Computed values

compound	symmetry	system	method	remark	result
rearranged form of amorphous HfO2 with F, then modified (added HF: 6.7 per nm²)	-	recoil ejection of HfF5 from the surface, kick along the outward normal to the group HfF5 as a whole with ligands that it shared with its neighbours, which has 2 Hf-F and 3 F-Hf bonds to the surface and whose Hf lies 1.62 Å below the highest atom, 1.19 nm² cell at 0 K	PBEsol on r2SCAN geometries	not checked against measurements; a learned potential made the glass	ΔE for removal of neutral HfF5 to infinity (all atoms frozen) 11.95 eV
transition state of the gas-phase insertion MoCp2Cl2 + SiCl2 → Mo(SiCl3)Cp2Cl	-	singlet path	ωB97X-D3(BJ)	spin-contaminated	absolute frequency of the imaginary mode 395 cm^-1; Hirshfeld group charge Q of the atoms originating from the first reactant 0.33 e; absolute value of the total spin population summed over the first reactant's atoms 0.24
surface-bound N atom on a slab of TiSi(210) with Si and Ti in the top layer	-	axes b < c < a, the most weakly bound atom of an adsorbed layer of 5.1 N atoms/nm² (5 per cell), with the others left on the surface, most stable site	rev-vdW-DF2	-	maximum host-atom displacement induced by all N atoms in the cell 1.00 angstrom; substrate distortion energy E_dist per cell from all nitrogen atoms combined 3.01 eV
the reaction Ni(CH2CHCH2)(Cp)* → Ni(CH2CHCH)(Cp)* + H* on Al/Ni-terminated NiAl(110) precovered with 10.7 H per nm²	-	0.94 nm² cell	harmonic transition-state theory on RPBE//rev-vdW-DF2	the barrier may be too high, as the path starts above the reactants' lowest state; may be too fast, as any rise to the separated fragments isn't counted; the reactant is unbound in this method, so this means little	lg(k_fwd/s⁻¹) at 200 °C -7.5; lg(k_fwd/s⁻¹) at 300 °C -4.2; lg(k_fwd/s⁻¹) at 400 °C -1.9
bare Cu(110)	-	band of the umbrella of CH3 bonded to Si (3 modes per cell) at the reacting site after the step SiMe3(NMe2) → SiMe3* + NMe2*, 1.1 nm² cell	DFT-PBEsol	not checked against measurements; the product may have lower forms	IIR per cell (E ⊥ surface) 1.1 km/mol
anatase TiO2 with 1 Be for Ti and 1 W for Ti in 16 formula units	-	lowest arrangement found, stress-free, space group P1, the ideal anatase cell's axes a ≤ b	r2SCAN+rVV10	not checked against measurements; the cell is polar, so this may be a frozen ferroelectric's response; includes local shifts around the defects	ionic polarisation using formal charges 6.4 μC/cm²
substrate-free Hf0.5Zr0.5O2 film with a thickness of 8 cation layers, cut parallel to the (011) plane of the polar Pca21 crystal	-	polar axis c, Hf and Zr in alternate planes, with 2 × (OH⁻ added on the positive face and H⁺ added on the negative face) per 37 Å² cell	r2SCAN+rVV10	not checked against measurements; includes the effect of the field from its faces' net charge; the bare film is only metastable; it may have no barrier to the lower form; only metastable	ΔE per surface charge pair added by H2O uptake, vs. the bare slab (negative if favorable) -1.962 eV
amorphous oxide of Ga and Zn in the atomic ratio 1:2	-	Zn atom (bonded to 4 O at 1.85 to 2.08 Å), defect-free, quenched sample 7	DFT-r2SCAN	such values missed their lab check; a learned potential made the glass	QCC C_Q for Zn-67 29.7 MHz; electric field gradient asymmetry parameter 0.78
a-In–Ga–Zn–O with cation ratio In:Ga:Zn = 1:3:2	-	In atom (bonded to 5 O at 2.06 to 2.29 Å), defect-free, quenched sample 6	HSE06 on r2SCAN geometries	such values missed their lab check, which had only other elements; a learned potential made the glass; the sign means little, as η is near 1	¹¹⁵In NQCC (C_Q) 205 MHz
NbAl3 (niobium trialuminide)	I4/mmm, #139	B interstitial, under 1 bar each of B2H6 and H2, if no compound forms	DFT-r2SCAN	not checked against measurements	base-10 logarithm of the solid solubility of boron at 100 °C in atoms per matrix atom -16.9; base-10 logarithm of the solid solubility of boron at 400 °C in atoms per matrix atom -7.3; base-10 logarithm of the solid solubility of boron at 800 °C in atoms per matrix atom -2.7
amorphous Ga-Zn oxide (Ga:Zn = 2:1)	-	Zn atom (neighbours O at 2.04, 2.06, 2.09, 2.16 and 2.19 Å; nearest metal Ga at 2.93 Å; 5.68 Å from the defect) at an O vacancy holding one H (charge 0; as H on metal; the missing O was bonded to 2 Ga and 1 Zn; nearest metals Ga at 1.8 Å, Ga at 2.0 Å, Zn at 2.4 Å, Ga at 3.6 Å and Ga at 3.6 Å)	DFT-r2SCAN	a learned potential made the glass; it may ionize in a larger cell; this form is never the stable one in HSE06	s contribution to the local spin moment in the PAW sphere 0.009 electrons; p-orbital spin population in the atom's PAW sphere 0.004 electrons; nd↑ − nd↓ in the atom's PAW sphere 0.002 electrons
4H-carborundum	P63mc, #186	complex of a substitutional S impurity at the C site and a C vacancy defect, 4H polytype, charge 0, C1 symmetry	DFT-r2SCAN	the structure may be metastable in r2SCAN	average distance between the defect S atom and 3 neighboring Si atoms 2.165 angstrom; net spin magnetic moment 0 μB
reaction of H3PO4 with Si(OH)3–OSiH3 (model compound for SiO2) that cleaves the Si–O linkage in aqueous solution	-	1 further explicit water, etchant at 1 mol/L, associative path	B3LYP-D4/C-PCM	this method missed its lab check	Gibbs free energy increase at 25 °C between the two points that define the ωB97M-V barrier 76.2 kJ/mol
amorphous Zn2SiO4	-	reaction Si-O + NH3 → Si-NH2 + H-O of one molecule with one Si-O bond, at one 1.64 Å bond picked as typical, with the attacked Si bonded to 4 O, and the leaving O to 1 Si and 2 Zn at angles of 121° and 125° to the bond	PBE0-D3(BJ) on r2SCAN+rVV10 geometries	barely checked against measurements; a learned potential made the glass; other bonds change too; probably about 0.2 eV too low, to judge by coupled cluster on molecules; the search is unsure in glasses with a metal; the highest of 2 saddles; includes the molecule's move from another atom, where it may react more easily; a higher saddle may lie on the way	activation barrier ΔE‡ referenced to the molecule's most stable precursor state at the bond 1.32 eV
Ni2Al3	P-3m1, #164	C at a vacancy trap on the Ni sublattice	PBEsol on rescaled r2SCAN geometries	not checked against measurements	log10 of the vacancy-to-host-atom ratio at which half of the carbon is trapped at 400 °C -7.8; log10 of the vacancy-to-host-atom ratio at which half of the carbon is trapped at 800 °C -4.8
gaseous Ga(NEt2)3	-	name: tris(diethylamido)gallium	G0W0@ωB97X-D3(BJ)//ωB97X-D3(BJ)	not checked against measurements	binding energy of occupied level 8 counted down from the HOMO, degenerate levels counted once 13.0 eV; binding energy of occupied level 9 counted down from the HOMO, degenerate levels counted once 13.3 eV; binding energy of occupied level 10 counted down from the HOMO, degenerate levels counted once 13.6 eV; binding energy of occupied level 11 counted down from the HOMO, degenerate levels counted once 14.0 eV; binding energy of occupied level 12 counted down from the HOMO, degenerate levels counted once 14.4 eV; binding energy of occupied level 13 counted down from the HOMO, degenerate levels counted once 15.0 eV
isolated slab with 6 metal-atom layers built from bulk P42/nmc ZrO2 in the (101) orientation	-	indexed on a 3.6 × 3.6 × 5.2 Å cell, with 2 H2O taken up on each face, doped with 2 N for O and 1 O vacancy per 45 Å² cell, dopants in the outermost cation layer	PBEsol on r2SCAN+rVV10 geometries	not checked against measurements	solution energy with NH3 consumed and H2O released 1.122 eV per N
Ru(0001) with hcp-site O at one-quarter-monolayer coverage in a (2×2) arrangement	-	band of the symmetric Ru-O stretch of O bonded to Mo and two Ru (one mode per cell) at the reacting site after the step MoO2Cl2 → MoO2Cl* + Cl*, 1.0 nm² cell	r2SCAN+rVV10	not checked against measurements; the product may have lower forms	IIR per cell (E ⊥ surface) 3.2 km/mol
amorphous oxide of In and Ga in the atomic ratio 2:1	-	O atom (bonded to 2 In and 1 Ga at 1.90 to 2.30 Å), defect-free, quenched sample 7	DFT-r2SCAN	such values missed their lab check; a learned potential made the glass; the sign means little, as η is near 1	¹⁷O quadrupolar coupling constant C_Q -3.39 MHz; electric field gradient asymmetry parameter 0.91
cyclo[C(O)CH2CH2CHCHCH2CH2CH]* → cyclo[C(O)CH2CH2CCHCH2CH2CH]* + H* on Pt(111)	-	-	harmonic transition-state theory on r2SCAN+rVV10//rev-vdW-DF2	the same calculation in rev-vdW-DF2 missed its lab check on barriers	lg(k_fwd/s⁻¹) at 200 °C 7.9; lg(k_fwd/s⁻¹) at 300 °C 8.9; lg(k_fwd/s⁻¹) at 400 °C 9.5; base-10 logarithm of the per-site reverse rate constant in s⁻¹ at 300 °C and unit coverages 6.1
a-In–Ga–Zn–O with cation ratio In:Ga:Zn = 3:2:1	-	O atom (neighbours Ga at 1.86 Å (which has 4 O), Ga at 1.98 Å (5 O), In at 2.18 Å (6 O), In at 2.26 Å (5 O); 3.97 Å from the defect) at an O vacancy (charge 0; the missing O was bonded to 2 In and 1 Ga; nearest metals In at 1.7 Å, In at 1.9 Å, Ga at 2.6 Å, Ga at 3.1 Å and Ga at 3.4 Å)	LAK ΔSCF on r2SCAN geometries	not checked against measurements; a learned potential made the glass	O 1s chemical shift in binding energy, referenced to the average of all O sites in the defect-free film 0.04 eV
reaction Si3H8* → SiH3SiH2* + SiH3* on Ni-terminated δ-Ni2Si(100) (axes b < a < c) precovered with 5.7 Cl per nm²	-	1.05 nm² cell	harmonic transition-state theory on rev-vdW-DF2	this method missed its lab check on clean surfaces' barriers; the layer rearranges into a higher form than its reference, and a lower one may exist; an adsorbate has partly split; only an estimate, as no saddle converged	base-10 logarithm of the per-site reverse rate constant in s⁻¹ at 300 °C and unit coverages -6.4
extra O atom at an interstitial site near the amorphous HfO2/amorphous InGa3Zn2O8 interface	-	0.0 Å into the amorphous HfO2 from interface 2, bonded to 2 O at charge +2, bonded to 2 Hf + 1 In + 1 Zn at charge -2	DFT-HSE06	one site in one model; the defect moves or rebonds away from this site; its depth differs with its charge; this method missed its lab check	effective correlation energy U (negative for negative-U behavior), charge state +1 0.64 eV
amorphous oxide of In and Zn in the atomic ratio 5:1	-	In atom (bonded to 4 O and 1 H; to 5 O without the defect; 2.05 Å from the defect) at an O vacancy holding two H (charge 0; as two H on metals; the missing O was bonded to 2 In and 1 Zn; nearest metals Zn at 1.9 Å, In at 2.2 Å, In at 2.4 Å, Zn at 3.2 Å and In at 3.4 Å)	LAK on r2SCAN geometries	such values missed their lab check, which had only other elements; a learned potential made the glass; the structure isn't a minimum in HSE06	¹¹⁵In NQCC (C_Q) -223 MHz
the reaction MoCl5* → MoCl4* + Cl* on Mo(321) precovered with 5.4 Al per nm²	-	1.11 nm² cell	rev-vdW-DF2	this method missed its lab check on clean surfaces' barriers; it may split as it lands	forward barrier Ea,fwd, referenced to the adsorbed reactant 0.11 eV
amorphous In-Ga-Zn oxide (In:Ga:Zn = 2:1:2)	-	O atom (bonded to 2 In, 1 Ga and 1 Zn; 2.96 Å from the defect) at an O vacancy (charge 0; the missing O was bonded to 2 Ga and 1 Zn; nearest metals Ga at 1.3 Å, Zn at 1.9 Å, Ga at 2.7 Å, Zn at 2.8 Å and In at 3.4 Å)	DFT-r2SCAN	not checked against measurements; a learned potential made the glass; includes a lasting rearrangement of the glass; with the core hole its sign may differ	O 1s XPS binding energy shift (initial-state approximation) referenced to the mean of all O sites in the defect-free film -0.31 eV; O 1s binding energy shift in the initial-state approximation, relative to the same atom without the defect 0.11 eV
hydroxylated wurtzite ZnO(0001) with 5.6 bridging OH per nm²	-	etch step *Zn + *OH + HF(g) + NH3(g) → *Zn-F + H2O(g) + NH3(g) (HF turning OH into H2O, with NH3 as the proton's relay), 1.08 nm² cell	r2SCAN+rVV10	the polar slab has an unscreened field; the saddle covers only a later part of the step	zero-point correction to the activation barrier (from the start of the path) -0.08 eV; ZPE correction to the transition-state energy relative to the separated reactants 0.13 eV
a-In–Ga–Zn–O with cation ratio In:Ga:Zn = 5:1:6	-	O atom (bonded to 1 In, 1 Ga and 2 Zn at 1.86 to 2.25 Å), defect-free, quenched sample 7	DFT-r2SCAN	such values missed their lab check; a learned potential made the glass; the sign means little, as η is near 1	¹⁷O quadrupolar coupling constant C_Q 3.77 MHz; electric field gradient asymmetry parameter 0.92
borophosphosilicate glass with three B and two P to 14 Si (modelled as Si28B6P4O75)	-	reaction P-O + HBr → P-Br + H-O of one molecule with one P-O bond, at one 1.56 Å bond picked for a low transition state, with the attacked P bonded to 4 O, and the leaving O to 1 B and 1 P at an angle of 110° to the bond, in the product	r2SCAN+rVV10	the glass is a bond-switching model; other bonds change too	separation between the P under attack and the departing O 2.79 angstrom; P(attacked)–Br(molecule) distance 2.15 angstrom; Br(molecule)–H(transferred) distance 3.30 angstrom; separation between the departing oxygen and the hydrogen being transferred 0.96 angstrom
gas-phase reaction Mo(MeCp)(CO)(NO) + SiH3NHSiH3 → MoH(N(SiH3)2)(MeCp)(CO)(NO)	-	second reactant: a molecular model of an imide bridge; surface modeled: silicon nitride	transition-state theory with Eckart tunneling on ωB97M-V//ωB97X-D3(BJ)	not checked against measurements; overstated, as the saddle lies below the reactants; the pair may be trapped as a complex	log10 k at 100 °C (high-pressure limit, k in cm³ molecule⁻¹ s⁻¹) -14.1; log10 k at 200 °C (high-pressure limit, k in cm³ molecule⁻¹ s⁻¹) -14.5; log10 k at 300 °C (high-pressure limit, k in cm³ molecule⁻¹ s⁻¹) -14.7; log10 k at 400 °C (high-pressure limit, k in cm³ molecule⁻¹ s⁻¹) -14.8
the aqueous cleavage of the Mo-O bond of MoO2(OH)-OMoO2OH (a cluster model of MoO3) by two HF	-	3 further explicit waters, etchant at 1 mol/L, its parts already together, a path on which the metal first binds the new group	LC-ωPBE-D3(BJ)/SMD//B3LYP-D4	this method missed its lab check; the change with temperature is unreliable; a lower path may exist; the metal has fewer neighbors than in many solids, so may react far more easily than its film; the metal may hold too few waters; ωB97M-V's barriers on metals are below measured ones; forms with a further bridge, which can be much lower, were left out	log10 of the Eyring rate constant per bond (s⁻¹) at 80 °C and 1 M preassociated etchant 7.8
GaN (gallium(III) nitride)	-	substitutional Ag impurity at the Ga site, charge 0, spin 1, about Cs symmetry, nucleus: Ga with 4 N at 1.92 to 1.96 Å, 3.86 Å from the atom with the most spin, mean of 2 alike	DFT-HSE06	the isotropic part lacks core polarization	smallest-magnitude principal value of the ⁶⁹Ga hyperfine tensor -9.34 MHz; middle principal value of A(⁶⁹Ga) by magnitude -12.7 MHz; ⁶⁹Ga A-tensor eigenvalue of largest magnitude -13.3 MHz